Computed values

Formula, System, Method, Remark, Result
Mo(110) (clean surface), "reaction SiH3(NiPr2) → SiH2(NiPr2)* + H* (SiH3(NiPr2) = (diisopropylamino)silane) at a full inhibitor layer of aniline (bound by aniline → C6H6N* + ½ H2; 2.6 per nm²), less one molecule per cell,, 1.54 nm² cell", rev-vdW-DF2//r2SCAN+rVV10, not checked against measurements; other bonds change too, reaction energy from the separated reactants to the adsorbed products -3.78 eV
elementary step CH2OH* + * → CHOH* + H* on Ir(211), -, r2SCAN+rVV10//rev-vdW-DF2, not checked against measurements, reaction energy at infinite separation of the adsorbed species -0.60 eV